Simulation summary

When CuInSbTe$_{4}$ in Imma is calculated with r2SCAN+D4, the average volume per atom is 30 Å^3/atom.

When Al$_{2}$Zr$_{2}$TeSe in P4mm (under biaxial strain of +1% in the (110) plane) is calculated with PET-OMat-S (machine-learned potential), the average volume per atom is 22 Å^3/atom.

When TiCo$_{2}$CuAlGa in Pmm2 (ordering with Pmm2 symmetry, 50% of pairs unlike) is calculated with PBEsol, the average volume per atom is 12 Å^3/atom.

When NbRe$_{3}$Se$_{6}$Te$_{2}$ in P3m1 is calculated with r2SCAN+D3(BJ), the average volume per atom is 22 Å^3/atom.

When Li$_{2}$YScTe$_{4}$ in P$\bar{1}$ is calculated with PBEsol, the ΔE relative to the P2/m configuration is 46.19 meV atom⁻¹.

We ran BEEF-vdW on MnPd$_{3}$Cu$_{4}$ in Immm and found that its mean density of states in a window of roughly ±0.2 eV centred on E$_{F}$ is 0.316 states/eV per atom, its spin polarization around the Fermi energy is -22.67 % and its maximum local spin moment is 3.937 μB.

When α-quartz SiO$_{2}$ in P3$_{2}$21 ([11$\bar{2}$0]–[0001] shear strain: +1.2%) is calculated with DD-RSH-CAM, the computed E$_{gap}$ is 10.8 eV. Experiment gives unstrained SiO2 (quartz, P3121) a band gap of 9.0 eV (approximate).

When In$_{2}$ScPd$_{3}$ in P4/mmm is calculated with HSE06 (remark: doubtful: it includes the strain energy of another functional's geometry), the E$_{form}$ is -0.9 eV per atom.

We ran GLLB-SC on AlGa$_{2}$N$_{3}$ in Cmc2$_{1}$ and found that its average electron effective mass is 0.25 m_0.

We ran r2SCAN on In2Au2Sn3 in I4/mmm and found that its E$_{form}$ is 0.0 eV per atom.

We ran r2SCAN on IrCo in Pm$\bar{3}$m (remark: not the ground state) and found that its bulk elastic modulus is 256 GPa.

We ran HSE06 on Ag3TlZrS4 in P-43m (-0.5% biaxial strain in the (001) plane) and found that its average volume per atom is 28 Å^3/atom.